Computed values

According to r²SCAN+rVV10, Ca₂Pd₂In (C2/c, No. 15) has an E_form of -0.75 eV per atom.

According to r²SCAN, Ti₂CuAl₃ (R3̄m, No. 166) has a maximum on-site magnetic moment of 0.73 μ_B, a saturation magnetic polarisation J_s of 0.23 T, an abs(P(E_F)) of 41 % and an energy change from FM to the most stable non-FM ordering of 13 meV per magnetic atom.

According to r²SCAN, AgSbSe (Pnma, No. 62) has a density of 5.78 g cm⁻³, a formation energy with respect to competing phases of 29 meV/atom and a cohesive energy per atom of 2.78 eV per atom.

At the r²SCAN+rVV10 level, YHf2In4 (I4/mmm) shows an elastic shear modulus of 53 GPa and a modulus of elasticity in tension of 133 GPa.

According to r²SCAN, Ga₄TiO₈ (C2/m, No. 12) has a density of 5.21 g cm⁻³, a formation energy with respect to competing phases of 5 meV/atom and a cohesive energy per atom of 5.35 eV per atom.

According to r²SCAN, Mg₂InSbN₄ (Pc, No. 7) has an elastic shear modulus of 64 GPa and a modulus of elasticity in tension of 164 GPa.

At the r²SCAN level, Fe₅Ni₄ (I4/mmm, No. 139) shows a density of 8.45 g cm⁻³, a formation energy with respect to competing phases of 9 meV/atom, a cohesive energy per atom of 4.74 eV per atom and a density of states at the Fermi energy of 0.64 per eV per atom.

At the r²SCAN level, Fe₂Rh₅Ge (Pbam, No. 55) shows a density of 10.66 g cm⁻³, a formation energy with respect to competing phases of -2 meV/atom, a cohesive energy per atom of 5.35 eV per atom and a density of states at the Fermi energy of 0.41 per eV per atom.

According to r²SCAN, Ga₂Ti₅N₃ (011̄8) (R3̄m, No. 166) has a surface formation energy of 1.99 J m⁻².

According to r²SCAN, lithium gadolinium tetraphosphate (C2/c, No. 15) has a density of 3.55 g cm⁻³, a formation energy with respect to competing phases of -21 meV/atom and a cohesive energy per atom of 5.61 eV per atom.

At the r²SCAN level, Rb₃SnO₃(NH₂) (P1̄, No. 2) shows an E_form of -1.19 eV per atom.

According to r²SCAN, Y₆RhAg₅ (Cmmm, No. 65) has a density of 7.03 g cm⁻³, a formation energy with respect to competing phases of 3 meV/atom, a cohesive energy per atom of 4.12 eV per atom and a density of states at the Fermi energy of 0.63 per eV per atom.